DFT results

monoclinic GaAlO3(100) surface, 11.8 Å film by HSE06@PBE → VBM depth below vacuum 8.52 eV
trigonal CsInI2 (cesium indium iodide) (P-3m1), (10-10) surface plane, 4.5 Å film by HSE06@PBE → VBM depth below vacuum 5.55 eV
Al2O3 (Pbcn), (010) surface, 9.6 Å film by DFT (PBEsol) → VBM depth below vacuum 6.43 eV
WS2 (tungsten sulfide), neutral sulfur vacancy defect in a sheet, 36-atom cell by DFT (PBE) → VBM depth below vacuum 5.78 eV
GaP (gallium phosphide), slab model of the (110) surface, about 8 Å thick by HSE06 hybrid DFT → VBM depth below vacuum 5.81 eV
Sn2S3Se (Pmc21), sheet, 1 layer by DFT-LDA (remark: doubtful) → VBM depth below vacuum 6.42 eV
Mg2ZnO3 (P-3m1), (10-10) surface, 7.8 Å film by DFT (PBE) → VBM depth below vacuum 4.14 eV
monoclinic ZrTiO4 (zirconium titanium oxide) (P2/c), (001) surface plane, 12.7 Å film by WC → VBM depth below vacuum 5.84 eV
tetragonal SiS2(110) surface, 6.0 Å film by DFT (PBEsol) → VBM depth below vacuum 6.74 eV
cubic CsKO (cesium potassium oxide) (F-43m), (110) surface plane, 11.7 Å film by PBE+D3(BJ) → VBM depth below vacuum 2.19 eV
rhombohedral SnGe3 (tin germanide) (R3m), (11-20) surface plane, 6.3 Å film, hydrogen-capped by DFT (PBEsol) → VBM depth below vacuum 4.60 eV
monoclinic Ge2Si3(001) surface (C2/m), 16.0 Å film, hydrogen-capped by DFT (PBEsol) → VBM depth below vacuum 4.68 eV
Cs2PtBr6, (110) film, about 8 Å thick (on the ordered crystal's own axes) by PW91 → VBM depth below vacuum 6.41 eV
wurtzite CdTe(11-20) surface (P6_3mc), 13.8 Å film by HSE06@PBE → VBM depth below vacuum 5.74 eV [lab value: CdTe (F-43m): ionisation energy = 5.7 eV]
orthorhombic HgZn2Se3 (mercury zinc selenide) (Imm2), (100) surface plane, 8.2 Å film by DFT (PBEsol) → VBM depth below vacuum 5.59 eV
orthorhombic PbSe (lead selenide) (Cmcm), 2D sheet, 4 layers by PBE0@PBE → VBM depth below vacuum 5.12 eV